Calculated properties

Task: estimate the TASK on r2SCAN geometries result for ZnSe (F-43m) with In on 6.25% of the Zn sites (1.4×10²¹ cm⁻³) (periodic array of neutral dopants, at the undoped r2SCAN lattice, no spin-orbit coupling) (remark: not checked against measurements; its carriers are neither clearly free nor bound).
Answer: mean energy of the minority-spin In s level in the conduction band (above the valence band edge) 3.29 eV, bottom of the minority-spin In s level in the conduction band (above the valence band edge) 3.02 eV, top of the minority-spin In s level in the conduction band (above the valence band edge) 3.37 eV, filling of the minority-spin In s level in the conduction band 0.0 % and share on In of the minority-spin In s level in the conduction band 43 %